Compound, System, Method, Remark, "Common logarithm of the lowest-barrier rate per second for one of two metal-bound H moving to form a hydroxyl, the other H staying on metal, q = 0, 100 °C", "Common logarithm of the lowest-barrier rate per second for one of two metal-bound H moving to form a hydroxyl, the other H staying on metal, q = 0, 250 °C", "Common logarithm of the lowest-barrier rate per second for one of two metal-bound H moving to form a hydroxyl, the other H staying on metal, q = 0, 400 °C"
pair of H atoms in an O vacancy of amorphous InGaZnO4 (cooling rate 3 K/ps), site-averaged, HSE06 + transition-state theory with r2SCAN prefactors, a learned potential made the glass; not checked against measurements; only 4 of 8 sites gave a value; in r2SCAN it would probably ionise first at some sites, -3.3, 1.4, 4.0